Computed values

| compound | space group | system | theory | remark | result |
|---|---|---|---|---|---|
| InAlPBi | #115 | - | PBEsol | - | volume 28.2 Å³/atom |
| ZnIr₂Sn₂ | #164 | on the lattice of MgIr2Sn2 | PBEsol | - | resistivity at 300 K 31.0 μΩ cm |
| BaSr₂SnN | #123 | - | MACE-MPA-0 (machine-learned potential) | without LO-TO splitting | highest zone-center phonon 149 cm-1 |
| Ga₃AlAsP₃ | #25 | - | HSE06 | - | highest zone-centre vibration of the computed cell 427.8 cm⁻¹ |
| BeCuGaSe3 | Cm | - | PBEsol | without LO-TO splitting | highest zone-center phonon 515 cm-1 |
| Mg₃Pt₂In | #123 | - | PBEsol | - | elastic constant C33 108.3 GPa; elastic constant C44 26.13 GPa; Poisson's ratio (Hill average) 0.290; longitudinal speed of sound in a polycrystal 3.805 km/s; transverse speed of sound in a polycrystal 2.069 km/s; elastic Debye temperature 264.4 K |
| V₂Co₃ | #139 | - | LDA | - | formation energy -0.15 eV/atom |
| TaTi₃Si₂Ge₂ | #6 | - | PBEsol | - | volume 15.2 Å³/atom |
| SrInSiH | #156 | - | LDA | doubtful: it includes the strain energy of another functional's geometry | formation energy -0.39 eV/atom |
| SrHgSn | #186 | - | PET-MAD-S 1.6 (machine-learned potential) | - | volume 29.2 Å³/atom |
| CdZn3Se3Te | P3m1 | -0.75% uniaxial strain along [11-20] | r2SCAN | - | mean transverse strain 0.215 % |
| Al₂BiSe | #166 | - | HSE06 | - | calculated band gap 0.00 eV |
| LaLu₂Cu | #99 | - | HSE06 | - | density of states within about 0.4 eV of the Fermi level 1.017 states/eV per atom |
| CdHgO₂ | #122 | - | r2SCAN | - | density 8.418 g/cm³; mean distance to the nearest neighbour 2.209 Å; lattice constant a 5.142 Å; lattice constant c 10.29 Å; mean distance from the Hg site to its 4 nearest neighbours 2.265 Å |
| In₃GaAl₃As₇ | #160 | - | r2SCAN | without LO-TO splitting | highest zone-center phonon 379 cm-1 |
| Ca2BeN2 | I4/mmm | - | AFQMC | - | cohesive energy 4.438 eV/atom |